Calculated properties

Ba₅SrS₂Se₄ (C2/m, monoclinic) was studied in r2SCAN+D3(BJ)+SOC, where its formation energy equals -2.43 eV/atom.